[r²SCAN] SrAg2GeS2Se2 in P21212, No. 18: hole effective mass (harmonic mean over directions) = 0.421 m0, energy relative to the ordered C2 structure = 0.526 meV per atom
[MS-B86bl] Ir4Sb4TeS3 in R3, No. 146: hole effective mass (harmonic mean over directions) = 0.415 m0, optical transition energy (median) = 3.555 eV
[MS-PBEl] Sn3Pb3Se5Te in P4mm, No. 99: hole effective mass (harmonic mean over directions) = 0.332 m0
[r²SCAN] Mg3Zn3S4Se2 in P3m1, -2% uniaxial strain along [1-100]: hole effective mass (harmonic mean over directions) = 0.486 m0, energy difference ΔE with respect to the unstrained lattice = 1.980 meV per atom, uniaxial stress (+ tensile, − compressive) = -1.381 GPa